First-principles data

SnIn₂Te in No. 122
functional: QSGW
smallest direct gap from quasiparticle self-consistent GW: 0.31 eV